Computed values

With r2SCAN+rVV10, we obtain for the (10-1) surface of Ba2GeSe4 [No. 11] (outermost layer Ba, subsurface Se) a surface relaxation Δz of the outer Ba atoms (relative to the slab center, outward positive) of -0.27 angstrom.
With r2SCAN meta-GGA, we obtain for the (001) surface of MoTe2O7 [P21/c] (ending in O over MoO2) a surface relaxation Δz of the outer O atoms (relative to the slab center, outward positive) of 0.13 angstrom.
With r2SCAN meta-GGA, we obtain for the (100) surface of Y3Co3Al [No. 63] (outermost layer Y3Co3Al, subsurface Y3Co3Al) a surface relaxation Δz of the outer Y atoms (relative to the slab center, outward positive) of 0.03 angstrom and a surface relaxation Δz of the outer Al atoms (relative to the slab center, outward positive) of -0.01 angstrom.
Calculations on the (001) surface of BaCoF5 [No. 19] (outermost layer 2 F, subsurface BaF) with r2SCAN+U yield a surface relaxation Δz of the outer F atoms (relative to the slab center, outward positive) of -0.04 angstrom.
Calculations on the (10-11) surface of BaSr2O3 [No. 164] (outermost layer a half-occupied layer of Ba, subsurface O) with r2SCAN meta-GGA yield a surface relaxation Δz of the outer Ba atoms (relative to the slab center, outward positive) of 0.28 angstrom.
With r2SCAN meta-GGA, we obtain for the (110) surface of Sr11In3Ga4 [Fm-3m] (ending in 2 In over 2 Sr and 4 Sr) a surface relaxation Δz of the outer In atoms (relative to the slab center, outward positive) of -0.64 angstrom.
With r2SCAN meta-GGA, we obtain for the (211) surface of NaYTiO4 [Pbcm] (ending in Na2O over 2 O) a surface relaxation Δz of the outer Na atoms (relative to the slab center, outward positive) of 0.09 angstrom and a surface relaxation Δz of the outer O atoms (relative to the slab center, outward positive) of -0.01 angstrom.
Calculations on the (111) surface of MgSc2O4 [Fd-3m] (ending in half a plane of Sc over Mg) with r2SCAN meta-GGA yield a surface relaxation Δz of the outer Sc atoms (relative to the slab center, outward positive) of -0.14 angstrom.
With r2SCAN meta-GGA, we obtain for the (100) surface of MgIn8 [No. 139] (outermost layer a half-occupied layer of MgIn2, subsurface 3 In) a surface relaxation Δz of the outer Mg atoms (relative to the slab center, outward positive) of -0.52 angstrom and a surface relaxation Δz of the outer In atoms (relative to the slab center, outward positive) of -0.12 angstrom.
Calculations on the (111) surface of CaBe13 [No. 226] (outermost layer a half-occupied layer of Ca, subsurface 3 Be) with r2SCAN meta-GGA yield a surface relaxation Δz of the outer Ca atoms (relative to the slab center, outward positive) of 0.02 angstrom.
With r2SCAN meta-GGA, we obtain for the (10-11) surface of Nb2AlC MAX phase (outermost layer a half-occupied layer of C, subsurface Al) a surface relaxation Δz of the outer C atoms (relative to the slab center, outward positive) of -0.20 angstrom.
Calculations on the (112) surface of CuAu-ordered GaSb0.5As0.5 (outermost layer Ga2SbAs, subsurface Ga2SbAs) with r2SCAN+rVV10 yield a surface relaxation Δz of the outer Ga atoms (relative to the slab center, outward positive) of -0.48 angstrom, a surface relaxation Δz of the outer Sb atoms (relative to the slab center, outward positive) of 0.37 angstrom and a surface relaxation Δz of the outer As atoms (relative to the slab center, outward positive) of 0.13 angstrom.